First-principles data

The (001) surface of strontianite (SrCO3) (Pnma) (17.0 Å film) was studied in PBE (remark: doubtful), where its electron affinity χ equals 0.96 eV.
The (001) face of CdCs$_{2}$F$_{4}$ (#139) (t$_{film}$ = 7.4 Å) was studied in HSE06, where its electron affinity χ equals 1.07 eV.
Within r²SCAN, the (110) face of CrW$_{2}$NbP$_{2}$ (#99) (t$_{film}$ = 4.5 Å) (remark: doubtful) is found to have a mean density of states in a window of roughly ±0.2 eV centred on E$_{F}$ of 0.590 states/eV per atom.
Within LDA, a free-standing 2D crystal of Sn$_{2}$PbBaF$_{8}$ (#12) (2-layer slab) is found to have an electron affinity χ of 2.31 eV.
Ti$_{3}$F$_{6}$Br$_{2}$Cl$_{4}$ (#12) was studied in PET-MAD-S 1.6+D3(BJ) (machine-learned potential), where its heat of formation equals -2.66 eV/atom.
As measured, bulk ZnS (sphalerite, F-43m) has a band gap of 3.6 eV (at Γ). The (110) surface of zinc-blende ZnS (F-43m) (15.1 Å film) was studied in PBE0@PBE, where its calculated bandgap energy equals 4.28 eV.
Within PBEsol, the (100) surface of GaAl2As3 (I-4m2) (10.0 Å film) is found to have a calculated direct gap E$_{g}$,dir of 1.201 eV.
Ga$_{3}$AlPAs$_{2}$Sb (#8) was studied in HSEsol (remark: doubtful: it includes the strain energy of another functional's geometry), where its enthalpy of mixing ΔH$_{mix}$ from the Cm end members Ga$_{4}$PAs$_{2}$Sb and Al$_{4}$PAs$_{2}$Sb equals -7.522 meV/atom.
Within r2SCAN+SOC, a W-for-Nb substitution (W$_{\mathrm{Nb}}$) in 211 MAX phase AlNb$_{2}$C (substitution level 1/16) is found to have a mean density of states in a window of roughly ±0.4 eV centred on E$_{F}$ of 0.346 states/eV per atom.
Within PBE, a neutral Pt-on-Ge antisite in Pt4GeSi (C2/m) (24-atom cell) is found to have a mean density of states in a window of roughly ±0.4 eV centred on E$_{F}$ of 0.414 states/eV per atom.
When AlAs (F-43m) is measured, the ionisation energy is 6 eV. Within PBE, the (110) face of AlAs (t$_{film}$ = 10.1 Å) is found to have an ionisation energy of 5.32 eV.
A Zn-for-Ga substitution (Zn$_{\mathrm{Ga}}$) (site 3 of 3) in AlGaAs$_{2}$ (#156) (substitution level 1/9) was studied in MACE-MPA-0+D3(BJ) (machine-learned potential), where its substitution energy equals 0.79 eV.
Measurements on Ta2O5 (phase not stated) find an electron affinity of 3.3 eV. Within revPBE, the (010) face of Ta$_{2}$O$_{5}$ (#65) (t$_{film}$ = 13.1 Å) is found to have an electron affinity χ of 4.35 eV.
The neutral Ta vacancy (Vac$_{\mathrm{Ta}}$) (site 4 of 4) in VTa$_{2}$N$_{3}$ (#143) (36-site supercell, all Δμ = 0 relative to the elemental phases) was studied in PBE, where its defect formation energy equals 4.19 eV.
GeSb$_{2}$S$_{2}$Te$_{2}$ (#160) was studied in rev-vdW-DF2, where its heat of formation equals -0.20 eV/atom.
Within PBE, the (11-20) face of InZnNiSb (#156) (t$_{film}$ = 6.4 Å) is found to have an electron work function of 4.50 eV.
Within PBEsol, the (010) face of Ti$_{2}$SiGe (#11) (t$_{film}$ = 3.6 Å) is found to have a surface energy σ of 1.95 J/m^2.
The (100) face of SnMg$_{2}$SiN$_{4}$ (#82) (t$_{film}$ = 11.8 Å) was studied in PBEsol, where its calculated direct gap E$_{g}$,dir equals 0.212 eV.
Within PBEsol, In$_{2}$Ni$_{4}$ReMn (#123) is found to have a mean density of states in a window of roughly ±0.4 eV centred on E$_{F}$ of 0.817 states/eV per atom, a near-E$_{F}$ spin polarization of -12.35 % and a maximum spin magnetic moment on a single atom of 3.756 μB.
Within PET-MAD-S 1.6 (machine-learned potential), the (0001) surface of alpha-quartz GeO2 (P3221) (7.7 Å film) is found to have a surface energy σ of 1.00 J/m^2.
Within PBE+D3(BJ), the (100) face of B$_{2}$Te$_{5}$ (#87) (t$_{film}$ = 4.0 Å) (remark: doubtful: it includes the strain energy of another functional's geometry) is found to have a surface energy σ of 0.48 J/m^2.
The (110) face of TeSe (#123) (t$_{film}$ = 14.3 Å) was studied in PBEsol (remark: doubtful), where its mean density of states in a window of roughly ±0.2 eV centred on E$_{F}$ equals 0.661 states/eV per atom.
The (100) face of Ruddlesden–Popper TiLaKO$_{4}$ (t$_{film}$ = 3.8 Å) was studied in PBEsol, where its ionisation energy equals 5.35 eV.
P substituting for Sn in SnGe3 (P3m1) (25% P) was studied in r2SCAN+rVV10, where its mean density of states in a window of roughly ±0.4 eV centred on E$_{F}$ equals 0.212 states/eV per atom.